Compound	Symmetry	Functional	Remark	Energy of mixing from Mg2Pd3Sn and Mg2Pd3Pb in the P-3m1 structure [meV/atom]
Mg4PbPd6Sn	No. 12	rev-vdW-DF2	doubtful: it includes the strain energy of another functional's geometry	-0.036